Calculated properties

| Crystal | Case | Method | Remark | Result |
|---|---|---|---|---|
| short-circuited Mo(110)/Hf₀.₅Zr₀.₅O₂(001)/Mo(110) capacitor with a polar Pca2_1 film | 8 cation planes thick, ordered alloy, at -1% biaxial strain, bcc Mo strained to fit the film, abrupt single-domain model, polarization counted from cubic fluorite | r2SCAN+rVV10 | not checked against measurements | out-of-plane zero-field polarization of the structure at the film center, relative to cubic fluorite 58.8 μC/cm2; D at the film center 58.8 μC/cm2; relative change in out-of-plane lattice spacing from bulk to film center at the same in-plane lattice -0.1 %; mean out-of-plane polar shift between the cation and anion sublattices in the bulk 0.30 Å |
| shorted FeCAP made of (001)-oriented Pca21 HfO₂ and (0001)-oriented, tungsten-terminated WN electrodes | 8 cation planes thick, NiAs-type WN strained to fit the film, abrupt single-domain model, polarization counted from cubic fluorite | r2SCAN+rVV10 | not checked against measurements; the electrode is strained by up to 6.7% | out-of-plane zero-field polarization of the structure at the film center, relative to cubic fluorite 58.4 μC/cm2; D at the film center 59.5 μC/cm2; relative change in out-of-plane lattice spacing from bulk to film center at the same in-plane lattice -0.1 % |